Within SevenNet-0+D3(BJ) (machine-learned potential), ordered Mg0.5Cd0.5SnO2 (Pmm2) is found to have a formation energy from the elements of -1.5 eV atom⁻¹.
Within TPSS, Fe2Se3 (R-3c) (remark: doubtful: it includes the strain energy of another functional's geometry) is found to have a formation energy from the elements of -0.2 eV atom⁻¹.
ordered Hf0.5Zr0.5W2 (F-43m) was studied in DFT (PBEsol), where its formation energy from the elements equals -0.1 eV atom⁻¹.
Sc6TiV3Ag2 (I4mm) was studied in r2SCAN meta-GGA (remark: not the ground state; doubtful), where its formation energy from the elements equals 0.0 eV atom⁻¹.